crystal & symmetry & case & expt. & theory & remark & result \\
\hline
CuCd$_2$GaTe$_4$ & No. 82 & wavelength: 470, thickness: 500, diameter: 20, bias: 1.2, gap: HSE06, bands: semilocal & - & HSE06, with r2SCAN's spin-orbit correction & - & computed band gap in the photodiode 1.07 eV \\
YCo2GaC & Cmcm & - & - & r2SCAN meta-GGA & - & net magnetic moment 0.00 μB/atom \\
K2NaGaAs2 & Ibam & - & - & Boltzmann equation in r2SCAN+rVV10 & - & share of the lattice thermal conductivity that is tunnelling between modes at 300 K by the Boltzmann equation in r2SCAN 7.00 %; ratio of the best direction's lattice thermal conductivity to the worst's at 300 K by the Boltzmann equation in r2SCAN 2.21; lattice thermal conductivity in its worst direction at 300 K by the Boltzmann equation in r2SCAN 1.22 W/(m K); mean width of the phonons, as a share of their frequency, at 300 K by the Boltzmann equation in r2SCAN 1.90 %; mean lattice thermal conductivity in r2SCAN with dispersion forces at 300 K 1.97 W/(m K) \\
NaSn3 & Pm-3m & - & - & r2SCAN meta-GGA & - & shear modulus 8 GPa; Young's modulus 23 GPa \\
Pb$_2$Bi$_2$Te$_5$ & No. 164 & - & - & r2SCAN+rVV10 & - & net magnetic moment 0.00 μB/atom \\
Mn$_3$Al$_2$Si$_3$O$_{12}$ & No. 230 & - & - & r2SCAN+U & the magnetic order is undecided & largest atomic moment 4.36 μB; magnetisation 0.00 T; lead of parallel spins over the best other order -3 meV per magnetic atom \\
scheelite-type SrZnF$_4$ & - & (101) slab & - & r2SCAN meta-GGA & - & surface energy 0.61 J/m2 \\
Al6C3N2 & R-3m & - & - & HSE06 hybrid DFT & - & computed band gap 0.44 eV \\
Cu3V2O8 & P-1 & - & - & Boltzmann equation in the hybrid HSE06 & without scattering by spins & ratio of the best direction's lattice thermal conductivity to the worst's at 300 K by the Boltzmann equation in HSE06 5.79; lattice thermal conductivity in its worst direction at 300 K by the Boltzmann equation in HSE06 2.11 W/(m K); mean lattice thermal conductivity in HSE06 at 300 K 8.02 W/(m K) \\
Zr2CuSb3 & P-4m2 & - & - & Ziman's formula (on r2SCAN's electron-phonon coupling, with PBEsol's spin-orbit correction) & - & rise of the phonon-limited resistivity with temperature at 300 K in r2SCAN, with any correction for spin-orbit coupling 0.353 % per K \\
YMn4Ga4Al4 & I4/mmm & wavelength: 555, thickness: 10 & - & r2SCAN meta-GGA & - & yellowness b* 3; chroma C* 3; share of sunlight that a flat surface absorbs 41 %; transmittance of daylight through a film 10 nm thick 21.3 % \\
Cr3MoO6 & R3 & - & - & r2SCAN+U, for one domain at 0 K & - & size of the longitudinal piezoelectric coefficient d along c 1.3 pC/N \\
Cu3Mg(OH)6Cl2 & R-3m & temperature: 300, grain: 50 & - & r2SCAN+U & - & share of the heat-carrying phonons' scattering that is by four-phonon collisions at 300 K by the Boltzmann equation in r2SCAN+U 14.0 %; free path beyond which half of the heat is carried at 300 K by the Boltzmann equation in r2SCAN+U 33.3 nm; share of the lattice thermal conductivity in r2SCAN+U at 300 K that is left in grains of 50 nm 60.2 % \\
C15 MgCu$_2$ & - & - & - & r2SCAN meta-GGA & - & net magnetic moment 0.00 μB/atom \\
Ca$_5$Ga$_2$Sb$_6$ & No. 55 & - & band gap = 0.43 eV (orthorhombic) & HSE06 hybrid DFT & - & computed least direct gap 0.37 eV \\
Ba2CaCoV2F14 & C2/c & - & - & r2SCAN+U & - & volume 13.7 Å³/atom \\